Simulation summary

Task: estimate the HSE06 on r²SCAN geometries result for the metal with the most spin at an O vacancy holding one H (charge 0; with one electron trapped on metals) in In-Ga-Zn oxide (amorphous, 3:2:1 metal atomic ratio) (remark: not checked against measurements; a learned potential made the glass; this method's Ga and In couplings were 30 to 70% too small in two measured radicals; the isotropic part lacks core polarization; such forms are almost never the stable ones; most sites may ionize in a larger cell; some sites have a separate and much higher structure than the next lower charge's).
Answer: mean ¹¹⁵In Fermi-contact coupling over 8 sites that are In 3213 MHz, isotropic hyperfine coupling constant (hfcc) of indium-115, minimum for the 8 sites in which that atom is indium 1673 MHz, Fermi-contact term of the ¹¹⁵In hyperfine interaction (highest value among 8 sites where that atom is In) 5352 MHz and spread (1σ) of the ¹¹⁵In Fermi contact coupling constant over 8 sites where that is In 1344 MHz

Task: estimate the LAK on r²SCAN geometries result for an In atom (neighbours O at 2.09, 2.16, 2.21, 2.24 and 2.25 Å; H at 1.97 Å; nearest metal In at 3.19 Å; 1.97 Å from the defect) at an O vacancy with one H 3.7 Å away (charge 0; as H on metal; the missing O was bonded to 2 In and 1 Ga; the metals nearest to the vacant site are In at 2.0 Å, Zn at 2.2 Å, Zn at 2.6 Å, Zn at 2.7 Å and Ga at 2.9 Å) in amorphous phase of InGaZnO₄ (270 K/ps quench) (remark: not checked against measurements; a learned potential made the glass; it may ionize in a larger cell; the isotropic part lacks core polarization).
Answer: A_iso(¹¹⁵In) 42.4 MHz, ¹¹⁵In A-tensor principal value (smallest by absolute value) 36.8 MHz, intermediate-magnitude principal value of the ¹¹⁵In hyperfine tensor 37.8 MHz and ¹¹⁵In A-tensor principal value (largest by absolute value) 52.5 MHz

Q: What does LAK on r²SCAN geometries give for an In atom (neighbours O at 2.08, 2.12, 2.12, 2.17 and 2.33 Å; nearest metal In at 3.18 Å; 2.23 Å from the defect) at an O vacancy with one H 3.7 Å away (charge 0; as H on metal; the missing O was bonded to 3 Ga; the metals nearest to the vacant site are Ga at 1.7 Å, In at 2.2 Å, In at 2.3 Å, In at 3.0 Å and Ga at 3.4 Å) in amorphous ternary oxide containing indium and gallium in a mole ratio of 1 to 2 (remark: not checked against measurements; a learned potential made the glass; the isotropic part lacks core polarization; this form is never the stable one in HSE06)?
A: The A_iso(¹¹⁵In) is 289 MHz, the ¹¹⁵In A-tensor principal value (smallest by absolute value) is 267 MHz, the intermediate-magnitude principal value of the ¹¹⁵In hyperfine tensor is 270 MHz and the ¹¹⁵In A-tensor principal value (largest by absolute value) is 331 MHz.

Task: estimate the HSE06 on r²SCAN geometries result for an In atom (neighbours O at 2.11, 2.11, 2.19 and 2.29 Å; nearest metal Zn at 3.28 Å; 2.32 Å from the defect) with the most spin in its sphere at an O vacancy holding one H (charge 0; as H on metal; the missing O was bonded to 3 In; nearest metals In at 2.1 Å, In at 2.2 Å, In at 2.3 Å, Ga at 3.0 Å and Zn at 3.4 Å) in In-Ga-Zn oxide (amorphous, 4:2:3 metal atomic ratio) (remark: not checked against measurements; a learned potential made the glass; it may ionize in a larger cell; this method's Ga and In couplings were 30 to 70% too small in two measured radicals; the isotropic part lacks core polarization; this form is never the stable one in HSE06).
Answer: A_iso(¹¹⁵In) 6285 MHz, ¹¹⁵In A-tensor principal value (smallest by absolute value) 6230 MHz, intermediate-magnitude principal value of the ¹¹⁵In hyperfine tensor 6246 MHz and ¹¹⁵In A-tensor principal value (largest by absolute value) 6380 MHz